Calculated properties

crystal & symmetry & case & theory & remark & result \\
\hline
nickel monosilicide (NiSi) & Pnma & self-supporting film (orientation (100), thickness 1.28 nm), 20 atomic layers, both faces Si-terminated and cut 0.87 Å above the next Ni layer, with 5.4 O atoms/nm² adsorbed in an ordered layer on the top face, 300 K, current along [001] & r²SCAN & not checked against measurements & ballistic conductance per width 5.21 G₀/nm; ballistic conductance per cross-sectional area 0.315 ×10¹⁵ S/m²; ratio to the bulk's ballistic conductance per area 0.628; ratio to the bulk's conductivity (at the same constant relaxation time) 0.333; ratio to the clean film's ballistic conductance (along the same crystal direction) 0.826 \\
2H-tungsten diselenide & - & nearest-neighbor V$_{Se}$–Re$_{W}$ pair, 2H polytype, at the measured lattice, charge -1, atom: W with 5 Se at 2.49 to 2.59 Å and 1 W at 2.87 Å, 2.4 Å from the defect & PBEsol ΔSCF on r²SCAN geometries & such values missed their lab check, which had only other elements & core-level W 4f binding-energy shift (relative to the perfect crystal) -0.69 eV \\
fluorinated α-Al2O3(0001), with 10.2 F per nm² & - & reaction Al(NH2)* + 2 F* → Al vacancy + AlF2(NH2)(g) at a top Al atom (originally bonded to 3 F and 3 O), in a rebuilt form of the surface, 1.37 nm² cell & r²SCAN+rVV10 & not checked against measurements; the surface has many rebuilt forms, and lower ones may exist & desorption energy of the etch product 5.62 eV \\
OsAl & Pm-3m & silicon impurity atoms dissolved, rich limits set by the pure elements or spontaneous vacancies, ignoring other compounds & RPBE on r²SCAN geometries & the same calculation in r2SCAN missed its lab check; this route is in doubt & equilibrium activation energy of diffusion by Os vacancies, from its most stable site (Os-rich) 4.34 eV; equilibrium activation energy of diffusion by Al vacancies, from its most stable site (Os-rich) 5.49 eV; equilibrium activation energy of diffusion by Os vacancies, from its most stable site (Al-rich) 2.17 eV; equilibrium activation energy of diffusion by Al vacancies, from its most stable site (Al-rich) 6.22 eV \\
a Si dangling bond (backed by three O) near the interface of SiO2 on Si(110) & - & 4.3 Å into the amorphous SiO2 from interface 2, total charge 0, reaction: Si• + NH3 → Si-NH2 + H & r²SCAN+rVV10 & one path at one site in one model; the bonds that change differ from those named; not checked against measurements & reverse barrier 0.25 eV \\
CuAu-I ordered InGaAs2 & P-4m2 & Te on As's site, an ordered alloy, in its lowest form at each charge & DD-r²SCAN & not checked against measurements & relaxation volume (charge +1, Fermi level at the valence band top) 15.0 Å³; relaxation volume (charge +1, Fermi level at the conduction band bottom) 31.0 Å³; slope of the formation energy with tensile biaxial strain in the (001) plane (charge +1, Fermi level at the valence band top) -100 meV/%; slope of the formation energy with tensile strain under uniaxial stress along [100] of the tetragonal cell (charge +1, Fermi level at the valence band top, minimum over orientations) -58 meV/%; slope of the formation energy with tensile strain under uniaxial stress along [100] of the tetragonal cell (charge +1, Fermi level at the valence band top, maximum over orientations) -40 meV/% \\
H-passivated Si(100)-2×1 surface made up of H–Si–Si–H dimers & - & band of the skeletal bend at C bonded to two C and O (mixed with the rock of CH3 bonded to C; antisymmetric Ir-O stretch of O bonded to C and Ir; the 2nd highest in wavenumber of 4 such; 6 modes per cell) at the reacting site after the step Si-H* + Ir(acac)3 → Si-Ir(acac)2* + Hacac, 1.2 nm² cell & r²SCAN+rVV10 & not checked against measurements; the product may have lower forms & infrared intensity (per cell, field normal to the surface) 2.1 km/mol \\
polar orthorhombic (Pca21) ZrO2 with Sc on 6.25% of the cation sites and V on 6.25% of the cation sites & - & stress-free, one quasi-random Zr28Sc2V2O64 cell, uniform polarization reversal with the polar and spacer layers swapping roles & DFT-LDA & the same calculation in r2SCAN+rVV10 missed its lab check; real films switch at far lower fields & intrinsic coercive field from the path's steepest slope (forward) 7.2 MV/cm; intrinsic coercive field from the path's steepest slope (backward) 7.2 MV/cm \\
the product complex of the gas-phase protolysis Pt(OH)F5 + H2O → Pt(OH)2F4 + HF & - & triplet & PBE0-D3(BJ)//ωB97X-D3(BJ) & not checked against measurements; strong spin-orbit coupling is left out & enthalpy at 298 K relative to the separated reactants -79.1 kJ/mol \\
Rh(acac)(CO)(ads) on Rh(100) & - & acac: acetylacetonate & rev-vdW-DF2 & - & net Bader charge on the adsorbate -0.75 e; work function change on adsorption (one adsorbate per 1.82 nm²) -0.34 eV; highest harmonic wavenumber of the adsorbate 3059 cm-1 \\
gaseous SnHCl3 & - & name: trichlorohydridotin & binary-encounter-Bethe (BEB) theory on G0W0 levels//ωB97X-D3(BJ) & not checked against measurements & total electron-impact ionization cross section at 15 eV 1.77 Å²; total electron-impact ionization cross section at 20 eV 5.40 Å²; total electron-impact ionization cross section at 30 eV 10.1 Å²; total electron-impact ionization cross section at 50 eV 13.5 Å²; total electron-impact ionization cross section at 70 eV 13.9 Å²; total electron-impact ionization cross section at 100 eV 13.2 Å² \\
Ge(100)-(2×1), with one I on each dimer atom & - & etch step (*Ge)2(*GeI)GeI + Br(g) → (*Ge)2GeIBr + *GeI• (Br• breaking the Ge-Ge dimer bond), 1.28 nm² cell & HSE06-D3(BJ)//r²SCAN+rVV10 & not checked against measurements; a ligand bridges two atoms, which the equation doesn't show; its electronic state is in doubt; without the halogen atom's spin-orbit coupling & reaction energy (from the separated reactants to the product) -0.45 eV \\
SiH3(NMe2) adsorbed on α-quartz SiO2(10-10) with 7.6 vicinal silanols per nm² & - & coverage 0.76 per nm², intact & r²SCAN+rVV10 & this method missed its lab check & adsorption energy (negative if bound) -0.76 eV \\
Zn$_{2}$SnO$_{4}$ (P$_{4122}$) doped to 3.1×10²¹ cm⁻³ with Si on the Sn sublattice (25% of sites) & - & periodic array of neutral dopants, at the undoped r2SCAN lattice, no spin-orbit coupling & TASK on r²SCAN geometries & not checked against measurements & calculated band gap of the undoped host 2.893 eV \\
zinc-blende gallium(III) arsenide & F-43m & Gd$_{Ga}$ defect, neutral & HSE06 (partly with r²SCAN force constants) + T-matrix & not checked against measurements; from a small supercell, whose images affect the defect strongly & lowest resonant phonon-scattering frequency (sharp or broad, from the scattering phase shifts) 1.3 THz \\
reaction Ni(CH2CHCH2)(Cp)* → Ni(CH2CHCH2)* + (Cp)* on Ni-terminated δ-Ni2Si(100) (axes b < a < c) precovered with 5.7 CH3 per nm² & - & 1.05 nm² cell & harmonic transition-state theory on rev-vdW-DF2 & this method missed its lab check on clean surfaces' barriers; the layer rearranges into a higher form than its reference, and a lower one may exist; any barrier to entering the layer is left out; no saddle, and the path may rise further; may be too fast, as any rise to the separated fragments isn't counted & log10 of the reaction probability per collision from the gas (300 °C, if the layer doesn't block it) -6.1 \\